Computed values

DFT-r2SCAN predicts that the (110) surface of WMn2Sn [Fm-3m] (4.3 Å film) (remark: doubtful) has a work function of 4.50 eV.

DFT-r2SCAN gives a (010) film of TiMo (approximately 12 Å thick, {110} in cubic notation, with nickel replacing the outermost titanium) a calculated band gap of 0.00 eV.

DFT-PBEsol gives a (100)-oriented TaVN<sub>2</sub> surface [Imm2] (4.3-Å-thick slab) a work function of 4.03 eV.

PBE+D3(BJ) predicts that the point defect Sb<sub>Te</sub> in Ga<sub>4</sub>TeSe<sub>3</sub> [P3m1] (substituted fraction x = 1/4) has a substitution energy of 1.06 eV.

DFT-PBE gives a sheet of PdTa2Te2SSe3 a formation energy of -0.59 eV per atom.

DFT-PBE gives the (10-10) surface of hafnium mononitride (HfN) [P6<sub>3</sub>/mmc] (5.4-Å-thick slab) (remark: doubtful) a density of states within about 0.2 eV of the Fermi level of 0.317 states/eV per atom.

DFT (LDA) predicts that a (10-10)-oriented wurtzite aluminum nitride surface [P6<sub>3</sub>mc] (10.7-Å-thick slab) has a surface energy of 2.49 J/m².

DFT-PBE predicts that SrCaTiSnO<sub>6</sub> [Pmmm] (remark: doubtful) has an electron effective mass of 0.40 electron masses.

DFT (LDA) gives the point defect In<sub>Cd</sub> (site 1 of 3) in CdZnTe<sub>2</sub> [P3m1] (substituted fraction x = 1/9) (remark: doubtful: it includes the strain energy of another functional's geometry) a substitution energy of 0.77 eV.

MACE-MPA-0+D3(BJ) (machine-learned potential) predicts that the (110) surface of zinc-blende CdTe [F-43m] (11.7 Å film) has a surface energy of 0.33 J/m².

DFT-PBEsol predicts that a (110)-oriented rock-salt barium sulphide surface [Fm-3m] (20.2-Å-thick slab) has a surface energy of 0.72 J/m².

RPBE+D3 gives Na<sub>3</sub>OCl [Pm-3m] a calculated widest gap near the Fermi level of 2.336 eV and a calculated gap between filled and empty levels of 2.336 eV.

DFT-PBEsol gives Zn substituting for B in w-BN [P63mc] (1 in 18) (remark: doubtful) a net spin moment of the cell of 0.315 μB and a largest spin moment on one atom of 0.044 μB.

RPBE+D3 predicts that the (11-20) surface of CaSrF4 [R-3m] (5.9 Å film) has an ionization energy of 6.18 eV.

WC predicts that a (110)-oriented zinc-blende iron mononitride surface [F-43m] (10.5-Å-thick slab) has a density of states within about 0.2 eV of the Fermi level of 0.695 states/eV per atom.

DFT-PBEsol gives a (100)-oriented matlockite-type PbFBr surface (8.3-Å-thick slab) a mean distance to the nearest neighbour of 2.535 Å, a distance between the film's outermost nuclei of 6.603 Å and a shortest distance between two atoms of 2.258 Å.

AM05 predicts that a neutral C vacancy in Nb3CN2 [P-6m2] (24-atom cell) has a density of states within about 0.4 eV of the Fermi level of 0.336 states/eV per atom.

MACE-MPA-0 (machine-learned potential) gives a (001)-oriented scheelite-type barium tungstate surface [I4<sub>1</sub>/a] (12.9-Å-thick slab) a surface energy of 0.41 J/m².

PET-MAD-S 1.6+D3(BJ) (machine-learned potential) gives InGaSe2 [P-3m1] a lowest optical phonon at the zone centre (negative if imaginary) of 18.59 cm⁻¹.

DFT-PBEsol predicts that the (100) surface of TaNbSb2 [Imm2] (3.7 Å film) has a mean distance to the nearest neighbour of 2.736 Å, a distance between the film's outermost nuclei of 5.174 Å and a shortest distance between two atoms of 2.676 Å.

PET-OMat-S (machine-learned potential) gives the point defect Ag<sub>Au</sub> in A15 Ti<sub>3</sub>Au (substituted fraction x = 1/8) a substitution energy of 1.51 eV.

SCAN gives Hf<sub>2</sub>ZrTi<sub>3</sub>NiAl<sub>2</sub> [Pm] (remark: doubtful: it includes the strain energy of another functional's geometry) a formation energy of -0.32 eV per atom.

rigid-ion Morse (force field) predicts that the (110) surface of rock-salt SrO [Fm-3m] (5.4 Å film) has a surface energy of 1.10 J/m².

DFT-PBEsol predicts that the point defect In<sub>Sn</sub> in Ag<sub>2</sub>PbSnSe<sub>4</sub> [I-4] (substituted fraction x = 1/4) has a substitution energy of -0.21 eV.

Measurements on Ag2O (Pn-3m) find a band gap of 1.46 eV. HSEsol gives cubic silver(I) oxide a calculated band gap of 1.19 eV.

DFT (LDA) predicts that the (11-20) surface of Ge6SiC [P3m1] (5.7 Å film) has a density of states within about 0.2 eV of the Fermi level of 0.382 states/eV per atom.

Experiment gives CeSn3 (Pm-3m) a band gap of 0 eV (AuCu3 type, a metal, no gap). DFT-PBE gives CeSn<sub>3</sub> [Pm-3m] a calculated band gap of 0.00 eV.

DFT (LDA) predicts that a (010)-oriented Hg<sub>3</sub>Zn<sub>2</sub>SeTe<sub>4</sub> surface [Cm] (6.7-Å-thick slab) has an electron affinity of 4.37 eV.

MACE-MPA-0 (machine-learned potential) gives Si<sub>5</sub>C [I-4m2] (remark: doubtful: it relaxed to a cell whose proportions differ from the given one's by over 8%) a formation energy of 0.20 eV per atom.

DFT-PBEsol gives a (010)-oriented orthorhombic cadmium orthostannate surface (14.9-Å-thick slab) an electron affinity of 5.38 eV.

DFT-PBE gives the point defect As<sub>Ge</sub> (10-fold site) in Ta<sub>5</sub>Ge<sub>3</sub> [I4/mcm] (8.33% As-doped) a density of states within about 0.4 eV of the Fermi level of 0.412 states/eV per atom.

DFT-PBEsol predicts that Pd<sub>6</sub>Pt<sub>2</sub>GeSi<sub>7</sub> [Pm] has a formation energy of -0.64 eV per atom.